crystal; symmetry; case; method; remark; result
Hf2Ge; I4/mcm; -; PW91; -; electronic density of states near the Fermi level (within about 0.2 eV) 0.391 states/eV per atom
TiTaCu2; No. 123; -; PBEsol; -; "electronic density of states near the Fermi level (within about 0.2 eV) 1.049 states/eV per atom; average Fermi velocity 2.092 10⁵ m/s; spin polarisation in the vicinity of the Fermi level -4.47 %; Voigt–Reuss–Hill shear modulus 37.16 GPa; modulus of elasticity (Hill average) 104.1 GPa; stiffness matrix element C11 198.4 GPa"
Ti2In; No. 139; -; PBEsol; -; "electronic density of states near the Fermi level (within about 0.2 eV) 1.134 states/eV per atom; average Fermi velocity 2.578 10⁵ m/s; polarization-averaged intraband plasma energy 3.990 eV; intraband plasma frequency ω_p (E ∥ ab) 4.171 eV; orientation-averaged ρλ product 10.19 10⁻¹⁶ Ω m²; ρλ figure of merit for basal-plane transport 8.951 10⁻¹⁶ Ω m²"
AgCuAl2; No. 156; -; WC; doubtful; electronic density of states near the Fermi level (within about 0.2 eV) 0.271 states/eV per atom
Nb; No. 229; -; PBEsol; -; "electronic density of states near the Fermi level (within about 0.2 eV) 1.478 states/eV per atom; average Fermi velocity 5.744 10⁵ m/s"
ScAuGe; P63mc; at 10 GPa; r2SCAN; doubtful; electronic density of states near the Fermi level (within about 0.2 eV) 0.145 states/eV per atom
B2 ScCd; No. 221; -; RPBE; -; "electronic density of states near the Fermi level (within about 0.2 eV) 1.060 states/eV per atom; average Fermi velocity 3.366 10⁵ m/s; polarization-averaged intraband plasma energy 4.022 eV; orientation-averaged ρλ product 12.01 10⁻¹⁶ Ω m²"
RhCuAl; No. 216; -; r2SCAN; -; "electronic density of states near the Fermi level (within about 0.2 eV) 0.428 states/eV per atom; average Fermi velocity 6.078 10⁵ m/s; Voigt–Reuss–Hill shear modulus 5.24 GPa; modulus of elasticity (Hill average) 15.54 GPa; stiffness matrix element C11 159.9 GPa; stiffness matrix element C12 144.6 GPa"